Compound, Symmetry, Case, Method, Relative energy of the NiAs-type phase in the random-phase approximation [meV/atom]
MgPo, No. 186, type: NiAs, the RPA on a second structure type (on r²SCAN's orbitals), 16